Within B2GP-PLYP-D3(BJ)//ωB97X-D3(BJ), the gas-phase dissociative electron attachment e⁻ + VMe → V⁻ + CH3 (remark: not checked against measurements) is found to have a reaction threshold energy from thermochemistry at 0 K of 1.76 eV. Within ωB97M-V//ωB97X-D3(BJ), the gas-phase dissociative ionization e⁻ + Te(OH)(OMe) → Te(OH)⁺ + OCH3 + 2 e⁻ (remark: not checked against measurements) is found to have a reaction threshold energy from thermochemistry at 0 K of 10.90 eV. Within r2SCAN-D4//ωB97X-D3(BJ), the O⁻ + RuBr⁺ ion-pair channel of gas-phase RuOBr under electron impact (remark: not checked against measurements; a ground state's spin is unsure) is found to have a reaction threshold energy from thermochemistry at 0 K of 11.61 eV. the gas-phase dissociative ionization e⁻ + Ta(NEtMe) → Ta⁺ + NEtMe + 2 e⁻ was studied in B2GP-PLYP-D3(BJ)//ωB97X-D3(BJ) (remark: not checked against measurements; spin-contaminated; an atom's spin-orbit lowering may be too small), where its reaction threshold energy from thermochemistry at 0 K equals 11.20 eV. Within PBE0-D3(BJ)//ωB97X-D3(BJ), the gas-phase dissociative electron attachment e⁻ + HfCl4 → HfCl3⁻ + Cl (remark: not checked against measurements) is found to have a reaction threshold energy from thermochemistry at 0 K of 3.98 eV. Within PBE0-D3(BJ)//ωB97X-D3(BJ), the gas-phase dissociative ionization e⁻ + Mo(NtBu)(NMe2)2 → Mo(NMe2)2 + NtBu⁺ (rearranged) + 2 e⁻ (remark: not checked against measurements; a ground state's spin is unsure) is found to have a reaction threshold energy from thermochemistry at 0 K of 10.26 eV. Within ωB97M-V//ωB97X-D3(BJ), the gas-phase dissociative ionization e⁻ + Zr(NH2)(NMe2) → Zr(NH2)⁺ + NMe2 + 2 e⁻ (remark: not checked against measurements; a ground state's spin is unsure; spin-contaminated) is found to have a reaction threshold energy from thermochemistry at 0 K of 9.78 eV. Within PBE0-D3(BJ)//ωB97X-D3(BJ), the H⁻ + GeHI⁺ ion-pair channel of gas-phase GeH2I under electron impact (remark: not checked against measurements) is found to have a reaction threshold energy from thermochemistry at 0 K of 10.18 eV. Within PBE0-D3(BJ)//ωB97X-D3(BJ), the Br⁻ + PCl2⁺ ion-pair channel of gas-phase PCl2Br under electron impact (remark: not checked against measurements) is found to have a reaction threshold energy from thermochemistry at 0 K of 8.05 eV. the gas-phase dissociative electron attachment e⁻ + Al(NEtMe2) → Al⁻ + NEtMe2 was studied in PBE0-D3(BJ)//ωB97X-D3(BJ) (remark: not checked against measurements), where its reaction threshold energy from thermochemistry at 0 K equals 0.24 eV. Within ωB97M-V//ωB97X-D3(BJ), electron-impact ion-pair formation from gas-phase BCl3(OH2) producing BCl3⁻ and H2O⁺ (remark: not checked against measurements) is found to have a reaction threshold energy from thermochemistry at 0 K of 12.31 eV. Within B2GP-PLYP-D3(BJ)//ωB97X-D3(BJ), the reaction NbF4(NCO)(g) + e⁻ → NbF4⁻(g) + NCO(g) (remark: not checked against measurements) is found to have a reaction threshold energy from thermochemistry at 0 K of 2.42 eV. the N⁺ + Cl⁻ ion-pair channel in gas-phase electron–NCl collisions was studied in CCSD(T)//ωB97X-D3(BJ) (remark: not checked against measurements), where its reaction threshold energy from thermochemistry at 0 K equals 13.59 eV. Within B2GP-PLYP-D3(BJ)//ωB97X-D3(BJ), the gas-phase dissociative electron attachment e⁻ + GaMe2(CH2SiMe3) → GaMe2⁻ + CH2SiMe3 (remark: not checked against measurements) is found to have a reaction threshold energy from thermochemistry at 0 K of 2.38 eV. Within PBE0-D3(BJ)//ωB97X-D3(BJ), the gas-phase dissociative electron attachment e⁻ + BMe2(OSiH3) → BMe(OSiH3)⁻ (rearranged) + CH3 (remark: not checked against measurements) is found to have a reaction threshold energy from thermochemistry at 0 K of 2.42 eV. Within ωB97M-V//ωB97X-D3(BJ), the C⁺ + OH⁻ ion-pair channel in electron collisions with gas-phase C(OH) (remark: not checked against measurements) is found to have a reaction threshold energy from thermochemistry at 0 K of 15.18 eV. Within PBE0-D3(BJ)//ωB97X-D3(BJ), the gas-phase electron-impact dissociative ionization Co(CO)(NO) + e⁻ → CO⁺ + Co(NO) + 2e⁻ (remark: not checked against measurements; a ground state's spin is unsure; lacks the spin-orbit correction) is found to have a reaction threshold energy from thermochemistry at 0 K of 15.93 eV. the gas-phase dissociative electron attachment e⁻ + GaF(NH2) → GaF + NH2⁻ was studied in CCSD(T)//ωB97X-D3(BJ) (remark: not checked against measurements), where its reaction threshold energy from thermochemistry at 0 K equals 0.47 eV. the gas-phase dissociative electron attachment e⁻ + GaMeI → GaI + CH3⁻ was studied in B2GP-PLYP-D3(BJ)//ωB97X-D3(BJ) (remark: not checked against measurements), where its reaction threshold energy from thermochemistry at 0 K equals 0.95 eV. Within PBE0-D3(BJ)//ωB97X-D3(BJ), the gas-phase ion-pair formation e⁻ + Hf(tBu)Cl3 → Hf(tBu)Cl2⁺ (rearranged) + Cl⁻ + e⁻ (remark: not checked against measurements) is found to have a reaction threshold energy from thermochemistry at 0 K of 8.30 eV. the gas-phase dissociative ionization e⁻ + ZrCp(OH) → ZrCp⁺ + OH + 2 e⁻ was studied in ωB97M-V//ωB97X-D3(BJ) (remark: not checked against measurements), where its reaction threshold energy from thermochemistry at 0 K equals 11.02 eV. Within CCSD(T)//ωB97X-D3(BJ), dissociative ionization of gas-phase SnH(CF3) by electron impact to give Sn(CF3)⁺ + H + 2e⁻ (remark: not checked against measurements) is found to have a reaction threshold energy from thermochemistry at 0 K of 10.32 eV. the gas-phase dissociative electron attachment e⁻ + P(vinyl)3 → P(vinyl)2 + C2H3⁻ was studied in PBE0-D3(BJ)//ωB97X-D3(BJ) (remark: not checked against measurements), where its reaction threshold energy from thermochemistry at 0 K equals 2.49 eV. the gas-phase dissociative ionization e⁻ + [LiH]2 → LiH⁺ (as loosely held pieces) + LiH + 2 e⁻ was studied in B2GP-PLYP-D3(BJ)//ωB97X-D3(BJ) (remark: not checked against measurements), where its reaction threshold energy from thermochemistry at 0 K equals 9.62 eV. Within PBE0-D3(BJ)//ωB97X-D3(BJ), the gas-phase dissociative ionization e⁻ + Nb(NMe2)5 → Nb(NMe2)4 + NMe2⁺ + 2 e⁻ (remark: not checked against measurements; a ground state's spin is unsure; the ion is taken intact, though it has a lower isomer) is found to have a reaction threshold energy from thermochemistry at 0 K of 10.67 eV. Within CCSD(T)//ωB97X-D3(BJ), the gas-phase dissociative electron attachment e⁻ + TaCl(NH2) → Ta(NH2)⁻ + Cl (remark: not checked against measurements; a ground state's spin is unsure) is found to have a reaction threshold energy from thermochemistry at 0 K of 4.65 eV. the gas-phase reaction e + TiBr → Br⁺ + Ti + 2e was studied in CCSD(T)//ωB97X-D3(BJ) (remark: not checked against measurements; includes a large, rough spin-orbit shift; a ground state's spin is unsure), where its reaction threshold energy from thermochemistry at 0 K equals 15.24 eV. Within CCSD(T)//ωB97X-D3(BJ), dissociative electron capture by gaseous SF5Cl to give SF5 + Cl⁻ (remark: not checked against measurements) is found to have a reaction threshold energy from thermochemistry at 0 K of -1.00 eV. the gas-phase ion-pair formation e⁻ + Sb(SiMe3) → Sb⁻ + SiMe3⁺ + e⁻ was studied in B2GP-PLYP-D3(BJ)//ωB97X-D3(BJ) (remark: not checked against measurements), where its reaction threshold energy from thermochemistry at 0 K equals 7.52 eV. Within r2SCAN-D4//ωB97X-D3(BJ), the gas-phase dissociative ionization e⁻ + V(O)Me2 → V(O)Me + CH3⁺ + 2 e⁻ (remark: not checked against measurements) is found to have a reaction threshold energy from thermochemistry at 0 K of 12.73 eV. neutral loss of OH on electron ionization of gaseous GaO(OH) (products: GaO⁺ + OH + 2 e⁻) was studied in PBE0-D3(BJ)//ωB97X-D3(BJ) (remark: not checked against measurements), where its reaction threshold energy from thermochemistry at 0 K equals 13.38 eV. the Cl⁻ + C2F5⁺ ion-pair channel of gas-phase C2F5Cl under electron impact (parent molecule: chloropentafluoroethane) was studied in PBE0-D3(BJ)//ωB97X-D3(BJ) (remark: not checked against measurements), where its reaction threshold energy from thermochemistry at 0 K equals 9.29 eV.